Calculated properties

With DFT (r2SCAN), we obtain for Cu₃NbSe₂S₂ (Cmm2) a volume per atom of 21.6 Å³ per atom.
Calculations on Ba₈Sr₈Ca₇SnMo₈O₄₈ (F4̄3m) with DFT (r2SCAN) (remark: the magnetic order is undecided) yield a largest atomic magnetic moment of 0.15 μ_B, a magnetization of 0.02 T and an absolute value of the spin polarization at EF of 78 %.